Computed values

[HSE06 ΔSCF on r2SCAN+rVV10 geometries] hydroxylated wurtzite ZnO(0001) surface with 5.6 OH per nm² in bridge sites, C atom (bonded to H, 2 C and Hf) of intact adsorbed HfCp(NMe2)3, coverage 0.92 per nm² (remark: not checked against measurements; the slab has an unscreened polarization field; partly dissociated, with a bond stretched by over 18%; a bond of the surface opens): C 1s ΔBE relative to C bound to H, 2 C and Hf in gaseous CpHf[N(CH3)2]3 = -3.75 eV
[DD-PBE0 on HSE06 geometries] monoclinic ZrO2 in P21/c, Ca on Zr's site next to Si on Zr's site, charge -1, spin 1/2, about C1 symmetry, nucleus: Zr with 7 O at 2.03 to 2.24 Å, 2.22 Å from the atom with the most spin (remark: this charge is never the stable one; the isotropic part is numerically unsure by about 3 MHz; the isotropic part lacks core polarization): ⁹¹Zr isotropic hyperfine coupling constant = 6.83 MHz
[GGA-PBEsol] B diffusion along the Σ5 (210)[001] symmetric tilt grain boundary in fcc Rh (remark: the same calculation in r2SCAN missed its lab check): energy difference between substitutional B and the most stable state of B there = 1.02 eV, energy of B in the interstitial position above its ground-state configuration there = 0.00 eV
[r2SCAN on HSE06 geometries] alpha-Al2O3 in R-3c, Y on Al's site next to Zn on Al's site, charge +1, spin 1, about C1 symmetry, nucleus: O with 4 Al at 1.86 to 2.00 Å, 4.7 Å from the atom with the most spin (remark: in a test radical the isotropic part was over 25% off the all-electron value): isotropic ¹⁷O hyperfine constant A_iso = -7.08 MHz, anisotropic part b of the ¹⁷O hyperfine interaction (A∥ = a_iso + 2b) = -7.32 MHz
[r2SCAN on HSE06 geometries] GaN, Fe(Ga)–Sc(Ga) pair, charge 0, spin 5/2, about C1 symmetry, nucleus: Ga with 4 N at 1.94 to 1.96 Å, 3.2 Å from the atom with the most spin: nuclear quadrupole coupling constant (NQCC) of gallium-69 = -5.07 MHz, atomic spin population (Voronoi partitioning) = 0.012 electrons
[HSE06 on r2SCAN geometries] amorphous oxide with a metal composition of In:Ga:Zn = 5:1:3, O atom (bonded to 4 In; to 3 In without the defect; 3.42 Å from the defect) at an O vacancy holding one H (charge -1; as H on metal; the missing O was bonded to 4 In; nearest metals In at 1.7 Å, In at 1.8 Å, In at 2.2 Å, In at 2.4 Å and Zn at 3.2 Å) (remark: such values missed their lab check; a learned potential made the glass; it may ionize in a larger cell; metals trap two of the electrons, and in HSE06 such forms are almost never as stable as charge +1): ¹⁷O quadrupolar coupling constant C_Q = 3.12 MHz
[PBEsol on rescaled r2SCAN geometries] Al in Fm-3m, Cu on one Al site paired with S displaced from the center of a second, vacant Al site, 108-site supercell (remark: not checked against measurements; may include binding to the vacancy beside S; may not be converged with the k-mesh; only an order of magnitude, with no vibrational entropy): base-10 logarithm of the mass-action constant for pair formation at 100 °C (dilute solution, concentrations per host atom) = 1.7, base-10 logarithm of the mass-action constant for pair formation at 400 °C (dilute solution, concentrations per host atom) = 1.5
[HSE] C on Si's site near the interface of SiO2 on the polar faces of 4H-SiC, 2.1 Å into the amorphous SiO2 from interface 1, the Si face, (0001), of 4H-SiC against SiO2, at a site bonded to 4 O (remark: one site in one model): total spin magnetisation in charge state +1 = 1 Bohr magnetons, nearest-neighbour distance of the C atom (C–O), q = +1 = 1.271 Å, IAO atomic charge of C for the defect in charge state +1 = 0.83 e, maximum on-site spin moment from Hirshfeld partitioning, on O, charge state +1 = 0.86 Bohr magnetons